Formula & Symmetry & System & Method & Remark & Result \\
\hline
RaThN2 & P63/mmc, No. 194 & neutral thorium-on-radium antisite defect (Th_Ra), supercell of 32 atoms & DFT-r2SCAN & - & mean outward displacement of first-shell atoms from the defect site -0.429 Å; largest atomic shift in the host crystal 0.429 Å \\
Au7AgSn2Sb2 & C2/m, No. 12 & neutral antimony monovacancy (V_Sb), supercell of 24 atoms & DFT-PBEsol & - & mean outward displacement of first-shell atoms from the defect site -0.019 Å; largest atomic shift in the host crystal 0.099 Å \\
Ba3Sc2Bi4 & C2/m, No. 12 & neutral scandium-on-bismuth antisite defect (Sc_Bi) (3-fold site), supercell of 27 atoms & DFT-r2SCAN & - & mean outward displacement of first-shell atoms from the defect site -0.161 Å; largest atomic shift in the host crystal 0.572 Å \\
CaZnIn & P31m & neutral In-on-Zn antisite, 27-atom cell & DFT-r2SCAN & - & mean outward displacement of first-shell atoms from the defect site 0.103 Å; largest atomic shift in the host crystal 0.135 Å \\
Ga4N2PAs & Pm & neutral Ga-on-As antisite, 32-atom cell & DFT-r2SCAN & - & mean outward displacement of first-shell atoms from the defect site -0.016 Å; largest atomic shift in the host crystal 0.291 Å \\
zinc hexafluorotitanate (ZnTiF6) & Fm-3m, No. 225 & neutral zinc monovacancy (V_Zn), supercell of 32 atoms & DFT-r2SCAN & doubtful: a reported test of magnetic order or of stability may not show what is said of it & mean outward displacement of first-shell atoms from the defect site 0.034 Å; largest atomic shift in the host crystal 0.034 Å \\
BaTl2Cr2O8 & R-3m, No. 166 & neutral oxygen monovacancy (V_O) (2-fold site), supercell of 26 atoms & DFT-r2SCAN & - & mean outward displacement of first-shell atoms from the defect site 0.302 Å; largest atomic shift in the host crystal 0.620 Å \\
Ag7Cu & P-1, No. 2 & neutral copper-on-silver antisite defect (Cu_Ag) (site 1 of 4), supercell of 24 atoms & DFT-r2SCAN & - & mean outward displacement of first-shell atoms from the defect site -0.046 Å; largest atomic shift in the host crystal 0.066 Å \\
ScRhNiZn & F-43m, No. 216 & neutral zinc-on-scandium antisite defect (Zn_Sc), supercell of 32 atoms & DFT-r2SCAN & - & mean outward displacement of first-shell atoms from the defect site -0.091 Å; largest atomic shift in the host crystal 0.102 Å \\
ordered Mg0.4Cd0.6S0.6Te0.4 & Cm, No. 8 & neutral sulfur monovacancy (V_S) (site 1 of 3), supercell of 30 atoms & DFT-r2SCAN & - & mean outward displacement of first-shell atoms from the defect site -0.070 Å; largest atomic shift in the host crystal 0.428 Å \\
RbSO2H & C2/m, No. 12 & neutral rubidium monovacancy (V_Rb) (5-fold site), supercell of 40 atoms & DFT-r2SCAN & - & mean outward displacement of first-shell atoms from the defect site -0.027 Å; largest atomic shift in the host crystal 0.330 Å \\
Y4CNS2 & P-3m1 & neutral S-on-N antisite, 32-atom cell & DFT-r2SCAN & - & mean outward displacement of first-shell atoms from the defect site 0.149 Å; largest atomic shift in the host crystal 0.152 Å \\
Zr3MoSi2 & Pmc21, No. 26 & neutral zirconium monovacancy (V_Zr) (site 3 of 3), supercell of 24 atoms & DFT-r2SCAN & - & mean outward displacement of first-shell atoms from the defect site -0.048 Å; largest atomic shift in the host crystal 0.306 Å \\
Ti8CN3 & P-4m2, No. 115 & neutral titanium monovacancy (V_Ti) (site 3 of 4), supercell of 24 atoms & DFT-r2SCAN & - & mean outward displacement of first-shell atoms from the defect site 0.044 Å; largest atomic shift in the host crystal 0.175 Å \\
Sn3Si5 & P-4m2 & neutral Si-on-Sn antisite (site 1 of 2), 32-atom cell & DFT-PBEsol & - & mean outward displacement of first-shell atoms from the defect site -0.173 Å; largest atomic shift in the host crystal 0.184 Å \\
ScBi3O6 & P21/c, No. 14 & neutral scandium monovacancy (V_Sc), supercell of 40 atoms & DFT-r2SCAN & - & mean outward displacement of first-shell atoms from the defect site 0.222 Å; largest atomic shift in the host crystal 0.513 Å \\
YPd4Zn8 & C2/m, No. 12 & neutral yttrium-on-palladium antisite defect (Y_Pd), supercell of 26 atoms & DFT-r2SCAN & - & mean outward displacement of first-shell atoms from the defect site 0.200 Å; largest atomic shift in the host crystal 0.484 Å \\
Pd7Ag5 & Pmm2, No. 25 & neutral palladium monovacancy (V_Pd) (site 3 of 5), supercell of 36 atoms & DFT-r2SCAN & - & mean outward displacement of first-shell atoms from the defect site -0.026 Å; largest atomic shift in the host crystal 0.039 Å \\
TiSi4TaC6 & P3m1 & neutral C vacancy (site 6 of 6), 48-atom cell & DFT-r2SCAN & - & mean outward displacement of first-shell atoms from the defect site -0.117 Å; largest atomic shift in the host crystal 0.180 Å \\
La8P3NTe4 & R-3m, No. 166 & neutral phosphorus-on-tellurium antisite defect (P_Te) (site 2 of 2), supercell of 32 atoms & DFT-r2SCAN & - & mean outward displacement of first-shell atoms from the defect site -0.178 Å; largest atomic shift in the host crystal 0.197 Å \\
Nb4AuSiC2 & P-6m2, No. 187 & neutral silicon monovacancy (V_Si), supercell of 32 atoms & DFT-r2SCAN & - & mean outward displacement of first-shell atoms from the defect site 0.024 Å; largest atomic shift in the host crystal 0.100 Å \\
Ga3AlB4N8 & Cm & neutral Ga-on-B antisite (site 2 of 3), 32-atom cell & r2SCAN+rVV10 & - & mean outward displacement of first-shell atoms from the defect site 0.207 Å; largest atomic shift in the host crystal 0.289 Å \\
WPt & Amm2, No. 38 & neutral tungsten monovacancy (V_W) (next to 8 Pt and 4 W), supercell of 36 atoms & DFT-r2SCAN & - & mean outward displacement of first-shell atoms from the defect site -0.024 Å; largest atomic shift in the host crystal 0.067 Å \\
ordered Mg0.25Cd0.75Te & Pm, No. 6 & neutral cadmium monovacancy (V_Cd) (site 1 of 3), supercell of 32 atoms & DFT-r2SCAN & - & mean outward displacement of first-shell atoms from the defect site -0.210 Å; largest atomic shift in the host crystal 0.225 Å \\
ordered Si0.5Sn0.5 & Pmm2, No. 25 & neutral silicon monovacancy (V_Si) (site 3 of 6), supercell of 24 atoms & DFT-r2SCAN & doubtful: a label or description may not fit the structure that was computed & mean outward displacement of first-shell atoms from the defect site -0.491 Å \\
Hf2TaS2Se4 & P3m1, No. 156 & neutral selenium monovacancy (V_Se) (site 4 of 4), supercell of 36 atoms & r2SCAN+D3(BJ) & - & mean outward displacement of first-shell atoms from the defect site 0.382 Å; largest atomic shift in the host crystal 0.448 Å \\
YAlO3 & R-3c & neutral Al vacancy, 40-atom cell & DFT-HSE06 & - & mean outward displacement of first-shell atoms from the defect site 0.100 Å; largest atomic shift in the host crystal 0.467 Å \\
InGa6Sb7 & R3m, No. 160 & neutral indium-on-antimony antisite defect (In_Sb) (site 3 of 7), supercell of 42 atoms & DFT-r2SCAN & - & mean outward displacement of first-shell atoms from the defect site -0.040 Å; largest atomic shift in the host crystal 0.069 Å \\
Ag5CuSn2 & Fmm2 & neutral Cu vacancy, 32-atom cell & DFT-r2SCAN & - & mean outward displacement of first-shell atoms from the defect site 0.000 Å; largest atomic shift in the host crystal 0.131 Å \\
stannite-type copper zinc silicon selenide & - & neutral zinc-on-silicon antisite defect (Zn_Si), supercell of 32 atoms & DFT-r2SCAN & - & mean outward displacement of first-shell atoms from the defect site 0.101 Å; largest atomic shift in the host crystal 0.144 Å \\
MnCo2Si & P4/mmm, No. 123 & neutral silicon monovacancy (V_Si), supercell of 32 atoms & DFT-r2SCAN & - & mean outward displacement of first-shell atoms from the defect site 0.004 Å; largest atomic shift in the host crystal 0.088 Å \\
NaBa4CuC2O10 & I-42m & neutral O vacancy (site 1 of 3), 36-atom cell & DFT-HSE06 & - & mean outward displacement of first-shell atoms from the defect site -0.317 Å; largest atomic shift in the host crystal 0.317 Å \\